DFT results

ZrSnTeS₂Se (#8) by r2SCAN+rVV10 -> density 4.941 g/cm³, mean distance to the nearest neighbour 2.636 Å, lattice constant a 12.85 Å, lattice constant b 7.579 Å, lattice constant c 9.122 Å, β of the conventional cell 133.3 °
Mn2Ru2PtNi3 (C2/m) by DFT-PBEsol -> density 11.55 g/cm³, mean distance to the nearest neighbour 2.560 Å, lattice constant a 8.994 Å, lattice constant b 5.132 Å, lattice constant c 5.121 Å, β of the conventional cell 123.8 °
ScSnH₅ (#71) by DFT-r2SCAN -> density 3.088 g/cm³, mean distance to the nearest neighbour 1.964 Å, lattice constant a 3.813 Å, lattice constant b 5.951 Å, lattice constant c 7.995 Å, mean distance from the H site to its first shell of neighbours 1.954 Å
Sc₂W (#139) by DFT-r2SCAN -> density 7.152 g/cm³, mean distance to the nearest neighbour 2.848 Å, lattice constant a 3.241 Å, lattice constant c 12.10 Å, mean distance from the Sc site to its 14 nearest neighbours 3.298 Å